DFT results

In6NP4As [P3m1] by MACE-MPA-0 (machine-learned potential) => VRH shear modulus G 26.28 GPa, E_Hill 69.44 GPa, elastic constant C11 102.5 GPa, elastic constant C12 56.07 GPa, elastic constant C13 37.75 GPa, elastic constant C33 115.4 GPa